First-principles data

According to r2SCAN, harmonic, zircon ThGeO4 (element: Th) has an RMS displacement of Th along one axis at 298 K (r2SCAN) of 0.063 Å.